IrLiRb₂Br₆ in P3̄m1, in the Cs₂LiIrBr₆ lattice | hybrid DFT (HSE06) | computed band gap: 3.10 eV
ordered Sr₀.₅Ca₀.₅Ir₂Ge₂ in Cmmm, (001) in-plane biaxial strain of +1.5% | DFT (r2SCAN) | computed band gap: 0.00 eV